Simulation summary

| Formula | Symmetry | Theory | Formation enthalpy [eV per atom] | measured |
|---|---|---|---|---|
| monoclinic V2Pd3Pt4 | #12 | r²SCAN | -0.41 | - |
| trigonal YAl2Si2 | #164 | r²SCAN | -0.41 | - |
| cubic YScRuPt | #216 | r²SCAN | -0.87 | - |
| K2Cu(SeO3)2 | C2/m | r2SCAN+U | -1.35 | - |
| Sc6Ru5Au | Immm | r²SCAN | -0.67 | - |
| monoclinic Y5PdS4 | #12 | r²SCAN | -1.97 | - |
| cubic Cu6IO8Br | #225 | r²SCAN | -0.63 | - |
| monoclinic Y4InTe2Se | #10 | r2SCAN+rVV10 | -1.45 | - |
| BaRhZn3 | Imma | r²SCAN | -0.40 | - |
| hexagonal EuAuSb | #194 | r2SCAN+rVV10 | -0.99 | - |
| orthorhombic TaNbNi2B2 | #38 | r²SCAN | -0.62 | - |
| Tl2InSnBr5 | Cmc21 | r2SCAN+rVV10 | -0.80 | - |
| triclinic C18H14F4N2O2 | #2 | r2SCAN+rVV10 | -0.31 | - |
| tetragonal La2Pd5Zn2 | #123 | r²SCAN | -0.72 | - |
| orthorhombic Y2Zn5Ga | #63 | r²SCAN | -0.48 | - |
| monoclinic MgSc2V2O8 | #5 | r2SCAN+U | -3.07 | - |
| TmOs2Si2 | I4/mmm | r²SCAN | -0.78 | - |
| cubic TaCo4Pd | #216 | r²SCAN | -0.12 | - |
| cubic ordered Zr3In0.5Ga0.5 | #200 | r²SCAN | -0.30 | - |
| Li4HoEr3S8 | R-3m | r²SCAN | -2.13 | - |
| tetragonal FePd5Cu4 | #123 | r²SCAN | -0.14 | - |
| tetragonal Mg2RhHg2 | #139 | r²SCAN | -0.31 | - |
| TlHfH2Cl8 | C2/m | r2SCAN+rVV10 | -1.33 | - |
| RbTl2PaTe4 | P2/m | r2SCAN+rVV10 | -0.78 | - |
| cubic V6NiRu | #200 | r²SCAN | -0.23 | - |
| triclinic Na2Ra2UO2S4 | #2 | r²SCAN | -2.27 | - |
| monoclinic La2WO6 | #13 | r²SCAN | -3.25 | La2WO6 (phase not stated): formation enthalpy -2807 kJ/mol |
| monoclinic Ca2CrTaO6 | #11 | r2SCAN+U | -3.18 | - |
| BeSc6Br10 | P-1 | r2SCAN+rVV10 | -1.60 | - |
| Mg3Ga | I4/mmm | r²SCAN | -0.06 | - |
| rhombohedral Ta2Ru3Ge2 | #160 | r²SCAN | -0.47 | - |
| NiCoSb2S2 | P21 | r²SCAN | -0.34 | - |